{"formula": "AlH2(CH2CHCH2)(ads) on NiAl(100) with Al termination", "xc": "optB88-vdW//rev-vdW-DF2", "remark": "the same calculation in rev-vdW-DF2 missed its lab check on binding energies; some starts fell apart, so it may be short-lived", "Gibbs free energy change on adsorption (harmonic) at 200 °C and 10 Pa [eV]": -1.84, "Gibbs free energy change on adsorption (harmonic) at 300 °C and 10 Pa [eV]": -1.53, "Gibbs free energy change on adsorption (harmonic) at 400 °C and 10 Pa [eV]": -1.23}
{"formula": "AlH2(CH3)(ads) on Ni2Al3(10-11) with Al termination", "xc": "rev-vdW-DF2", "remark": "this method missed its lab check on binding energies", "Gibbs free energy change on adsorption (harmonic) at 200 °C and 10 Pa [eV]": -1.01, "Gibbs free energy change on adsorption (harmonic) at 300 °C and 10 Pa [eV]": -0.76, "Gibbs free energy change on adsorption (harmonic) at 400 °C and 10 Pa [eV]": -0.50}
{"formula": "CHCCHCO(ads) on RuAl(110) with Al/Ru termination", "xc": "r2SCAN+rVV10//rev-vdW-DF2", "remark": "the same calculation in rev-vdW-DF2 missed its lab check on binding energies; the slab's lower magnetic state isn't used", "Gibbs free energy change on adsorption (harmonic) at 200 °C and 10 Pa [eV]": -3.25, "Gibbs free energy change on adsorption (harmonic) at 300 °C and 10 Pa [eV]": -2.93, "Gibbs free energy change on adsorption (harmonic) at 400 °C and 10 Pa [eV]": -2.61}
{"formula": "CH3OH adsorbed on η2-CuAl(001) terminated by Al and Cu (axes b < c < a)", "xc": "RPBE//rev-vdW-DF2", "remark": "the same calculation in rev-vdW-DF2 missed its lab check on binding energies", "Gibbs free energy change on adsorption (harmonic) at 200 °C and 10 Pa [eV]": 0.73, "Gibbs free energy change on adsorption (harmonic) at 300 °C and 10 Pa [eV]": 0.97, "Gibbs free energy change on adsorption (harmonic) at 400 °C and 10 Pa [eV]": 1.20}